Computed values

crystal  space group  method  unscreened Drude plasma energy [eV]  smallest principal Drude plasma energy ħω_p [eV]  energy of the lowest plasmon mode [eV]  total solar absorptance of an opaque surface [%]  daylight transmittance of a 10 nm film [%]  hyperbolic bandwidth [eV]
La2NiSi  #160  DFT (r2SCAN)  0.82  0.69  12.59  50  28  0.00